Simulation summary

Q: What does r²SCAN+rVV10 give for cubic sodium tetraselenoantimonate?
A: The mean Bader charge on sodium atoms is 0.87 e, the mean Bader charge on antimony atoms is 1.16 e and the mean Bader charge on selenium atoms is -0.94 e.

Q: What does r2SCAN meta-GGA give for K2PtO2 [Immm]?
A: The mean Bader charge on potassium atoms is 0.81 e, the mean Bader charge on platinum atoms is 0.61 e and the mean Bader charge on oxygen atoms is -1.11 e.

Task: estimate the r2SCAN meta-GGA result for Y3Ga8Al3 [Immm].
Answer: mean Bader charge on yttrium atoms 1.55 e, mean Bader charge on gallium atoms -0.77 e and mean Bader charge on aluminum atoms 0.49 e

Task: estimate the r²SCAN+U result for NaCrP2O7 (sodium chromium diphosphate) [P2_1/c].
Answer: mean Bader charge on sodium atoms 0.91 e, mean Bader charge on chromium atoms 2.02 e, mean Bader charge on phosphorus atoms 3.89 e and mean Bader charge on oxygen atoms -1.53 e

Q: What does r2SCAN meta-GGA give for CaSc2Au4In [R-3m]?
A: The mean Bader charge on calcium atoms is 1.39 e, the mean Bader charge on scandium atoms is 1.64 e, the mean Bader charge on gold atoms is -1.29 e and the mean Bader charge on indium atoms is 0.47 e.

Q: What does r2SCAN meta-GGA give for ScMgRu4Ga2 [P4/mmm]?
A: The mean Bader charge on scandium atoms is 1.50 e, the mean Bader charge on magnesium atoms is 1.58 e, the mean Bader charge on ruthenium atoms is -0.90 e and the mean Bader charge on gallium atoms is 0.25 e.

Task: estimate the r²SCAN+rVV10 result for Cs2TlAsBr6 [Fm-3m].
Answer: mean Bader charge on cesium atoms 0.88 e, mean Bader charge on thallium atoms 0.68 e, mean Bader charge on arsenic atoms 1.02 e and mean Bader charge on bromine atoms -0.58 e

Task: estimate the r2SCAN meta-GGA result for Ca2ScMn6Si6 [I4/mmm].
Answer: mean Bader charge on calcium atoms 1.38 e, mean Bader charge on scandium atoms 1.61 e, mean Bader charge on manganese atoms 0.32 e and mean Bader charge on silicon atoms -1.05 e

Q: What does r2SCAN meta-GGA give for La2Ni2Ge3 [Cmcm]?
A: The mean Bader charge on lanthanum atoms is 1.41 e, the mean Bader charge on nickel atoms is -0.26 e and the mean Bader charge on germanium atoms is -0.77 e.

Task: estimate the r2SCAN meta-GGA result for Cu2Cr3TaS8 [Pm].
Answer: mean Bader charge on copper atoms 0.59 e, mean Bader charge on chromium atoms 1.38 e, mean Bader charge on tantalum atoms 2.11 e and mean Bader charge on sulfur atoms -0.93 e

Q: What does r2SCAN meta-GGA give for Sc2ZrNi3Al3 [Amm2]?
A: The mean Bader charge on scandium atoms is 1.53 e, the mean Bader charge on zirconium atoms is 1.45 e, the mean Bader charge on nickel atoms is -2.36 e and the mean Bader charge on aluminum atoms is 0.86 e.

Task: estimate the r²SCAN+U+rVV10 result for TlCuFeBr5 [C2/c].
Answer: mean Bader charge on thallium atoms 0.72 e, mean Bader charge on copper atoms 0.81 e, mean Bader charge on iron atoms 1.24 e and mean Bader charge on bromine atoms -0.55 e

Q: What does r2SCAN meta-GGA give for ScGeF7 [P2_1/m]?
A: The mean Bader charge on scandium atoms is 2.33 e, the mean Bader charge on germanium atoms is 2.85 e and the mean Bader charge on fluorine atoms is -0.74 e.

Q: What does r2SCAN meta-GGA give for Ag9AlS6 [P1]?
A: The mean Bader charge on silver atoms is 0.38 e, the mean Bader charge on aluminum atoms is 2.34 e and the mean Bader charge on sulfur atoms is -0.97 e.

Q: What does r²SCAN+U give for MnSc2O4 [Fd-3m]?
A: The mean Bader charge on manganese atoms is 1.51 e, the mean Bader charge on scandium atoms is 2.07 e and the mean Bader charge on oxygen atoms is -1.41 e.

Q: What does r2SCAN meta-GGA give for AgAuNb2S4 [P-3m1]?
A: The mean Bader charge on silver atoms is 0.32 e, the mean Bader charge on gold atoms is 0.17 e, the mean Bader charge on niobium atoms is 1.54 e and the mean Bader charge on sulfur atoms is -0.89 e.